DFT results

- AgAuLiPO4 (I-4): DFT (LDA) (remark: doubtful: it includes the strain energy of another functional's geometry) energy of mixing ΔE_mix (reference states: Ag2LiPO4 and Au2LiPO4, both in space group I-4) 3.934 meV per atom